DFT results

When a nanosheet of monoclinic Sn2PtS3Se3 (space group No. 8) (2 layers thick) is calculated with optB88-vdW (remark: doubtful), the E_vac − E_CBM is 5.11 eV.
When a nanosheet of monoclinic BiSbTe3 (space group No. 12) (2 layers thick) is calculated with vdW-DF2, the computed minimum vertical band gap is 0.590 eV.
When a nanosheet of monoclinic ZrSnSe4 (space group No. 10) (2 layers thick) is calculated with PBE+D3(BJ), the average DOS within approximately ±0.2 eV of the Fermi level is 0.220 states/eV per atom.
When orthorhombic Cu3TaTe2Se2 (space group No. 35) is calculated with r2SCAN meta-GGA (remark: doubtful: it includes the strain energy of another functional's geometry), the formation energy referenced to the P-43m phases of Cu3TaTe4 and Cu3TaSe4 is 1.199 meV atom⁻¹.